In2 S1 Se1 (space group R3m, rhombohedral) | PET-OMat-S+D3(BJ) (machine-learned potential) | GH: 16.11 GPa | VRH Young's modulus: 40.61 GPa | elastic constant C11: 71.74 GPa | elastic constant C12: 25.60 GPa | elastic constant C13: 12.59 GPa | elastic constant C33: 33.01 GPa
pyrite-type TiO2 (space group Pa-3, cubic) | PBEsol | GH: 107.0 GPa | VRH Young's modulus: 282.3 GPa | elastic constant C11: 430.4 GPa | elastic constant C12: 175.7 GPa | elastic constant C44: 95.21 GPa [measured: TiO2 (phase not stated): shear modulus = 112 GPa (298 K, isotropic average from single-crystal elastic constants); TiO2 (tetragonal): Young's modulus = 283 GPa]
Ge9 Si1 (space group R3m, rhombohedral) | PBE | GH: 44.99 GPa | VRH Young's modulus: 107.9 GPa | elastic constant C11: 123.9 GPa | elastic constant C12: 30.07 GPa | elastic constant C13: 24.91 GPa | elastic constant C33: 130.5 GPa
Co1 P1 Zr1 (space group F-43m, cubic) | SevenNet-0 (machine-learned potential) | GH: 43.09 GPa | VRH Young's modulus: 119.0 GPa | elastic constant C11: 258.0 GPa | elastic constant C12: 119.7 GPa | elastic constant C44: 31.09 GPa | νH: 0.380
half-Heusler ZrNiSn (space group F-43m) | MACE-MPA-0+D3(BJ) (machine-learned potential) | GH: 70.99 GPa | VRH Young's modulus: 184.1 GPa | elastic constant C11: 243.9 GPa | elastic constant C12: 104.4 GPa | elastic constant C44: 71.81 GPa | νH: 0.297 [measured: shear modulus = 75.1 GPa (half-Heusler, isotropic polycrystal, printed as c44, RUS), Young's modulus = 214 GPa (half-Heusler, polycrystal, RUS), Poisson's ratio = 0.249 (half-Heusler, polycrystal, hot-pressed)]
Ge1 Si1 (space group Imm2, orthorhombic) | Tersoff (force field) | GH: 56.19 GPa | VRH Young's modulus: 138.5 GPa
Al5 Ni2 (space group P6_3/mmc, hexagonal) | SevenNet-l3i5 (machine-learned potential) | GH: 37.17 GPa | VRH Young's modulus: 100.5 GPa | elastic constant C11: 146.2 GPa | elastic constant C12: 80.12 GPa | elastic constant C13: 98.38 GPa | elastic constant C33: 198.4 GPa
O2 Se1 Sr1 V1 (space group P4/mmm, tetragonal) | PET-OMat-S (machine-learned potential) | GH: 42.91 GPa | VRH Young's modulus: 112.1 GPa | elastic constant C11: 178.8 GPa | elastic constant C12: 159.5 GPa | elastic constant C13: 25.00 GPa | elastic constant C33: 145.8 GPa
Al1 N1 | PET-OMat-S (machine-learned potential) | GH: 124.5 GPa | VRH Young's modulus: 306.5 GPa | elastic constant C11: 376.0 GPa | elastic constant C12: 125.0 GPa | elastic constant C13: 85.89 GPa | elastic constant C33: 366.7 GPa [measured: shear modulus = 126 GPa (ceramic, hot-pressed), Young's modulus = 320 GPa (ceramic), C11 = 410 GPa (wurtzite, 300 K), C12 = 140 GPa (hexagonal, single crystal, extracted by fitting measured SAW data, surface acoustic wave velocities), C13 = 99 GPa, C33 = 395 GPa (wurtzite)]
GeSSe (space group P3m1) | PET-OMAD-S+D3(BJ) (machine-learned potential) | GH: 24.79 GPa | VRH Young's modulus: 63.38 GPa | elastic constant C11: 139.5 GPa | elastic constant C12: 52.23 GPa | elastic constant C13: 22.73 GPa | elastic constant C33: 41.99 GPa
Cs1 In1 S2 (space group I-42d, tetragonal) | PET-OMAD-S (machine-learned potential) | GH: 9.03 GPa | VRH Young's modulus: 24.17 GPa | elastic constant C11: 60.62 GPa | elastic constant C12: 26.43 GPa | elastic constant C13: 17.02 GPa | elastic constant C33: 21.31 GPa
Ba1 Ca1 O6 Sn2 (space group P4/mmm, tetragonal) | rigid-ion Morse (force field) | GH: 89.58 GPa | VRH Young's modulus: 225.5 GPa | elastic constant C11: 283.1 GPa | elastic constant C12: 96.58 GPa | elastic constant C13: 89.29 GPa | elastic constant C33: 286.3 GPa
Co2 O4 Pb1 Pt1 (space group P2/m, monoclinic) | PET-MAD-S 1.6 (machine-learned potential) | GH: 80.26 GPa | VRH Young's modulus: 211.9 GPa
Nb2 O8 Ta1 V1 (space group P2/m, monoclinic) | MACE-MPA-0 (machine-learned potential) | GH: 62.04 GPa | VRH Young's modulus: 164.1 GPa | νH: 0.323 | vL (polycrystal): 6.175 km s⁻¹ | polycrystalline shear wave velocity: 3.159 km s⁻¹ | Debye temperature derived from elastic moduli: 458.3 K
P4 Sc1 Y3 (space group Pm-3m, cubic) | PBEsol | GH: 63.25 GPa | VRH Young's modulus: 154.8 GPa | elastic constant C11: 224.1 GPa | elastic constant C12: 28.07 GPa | elastic constant C44: 46.83 GPa | νH: 0.224
Ga2 In6 Se5 Te3 (space group Pm, monoclinic) | MACE-MPA-0+D3(BJ) (machine-learned potential) | GH: 13.15 GPa | VRH Young's modulus: 33.68 GPa | νH: 0.280